When hydrogen interstitial near the interface between orthorhombic Hf0.5Zr0.5O2(100) and amorphous Al2O3 (within amorphous Al2O3, 3.6 Å off interface 1, attached to 1 O in charge state q = +1, to 2 Al in charge state q = -1) is calculated with HSE (remark: one site in one model; includes a wider rearrangement of the stack; this method missed its lab check), the trap level Et(+1/-1) referenced to EV of orthorhombic Hf0.5Zr0.5O2 is 4.05 eV, the (+1/-1) transition level below the conduction band minimum of orthorhombic Hf0.5Zr0.5O2 is 1.51 eV, the (+1/-1) charge transition level above the VBM of amorphous Al2O3 is 3.59 eV and the EC − Et (+1/-1, a-Al2O3) is 1.84 eV.